First-principles data

formula	symmetry	system	method	remark	ΔE per interstitial when the relaxation is started instead from the site chosen by a machine-learned potential [eV]
NiSi	Pnma, No. 62	C atoms dispersed at random in the lattice interstices, 6.2 for every 100 sites of the host lattice, starting from the site picked by a density functional theory search	r²SCAN on PBEsol geometries	the interstitials may not be on their most stable site; a cell changed shape, which a film might not allow; not fully relaxed	0.04